compound, system, functional, remark, mean bond length of Ca [Å], shortest bond of Ca [Å], effective coordination number of Ca, largest displacement of Ca from its ideal site [Å], mean bond length of Ti [Å], shortest bond of Ti [Å]
perovskite modification of CaTiO₃, "coherent (001) layer, biaxial misfit strain u_m = 0%, Pnma phase", r2SCAN+rVV10, not checked against measurements, 2.463, 2.330, 7.7, 0.23, 1.954, 1.951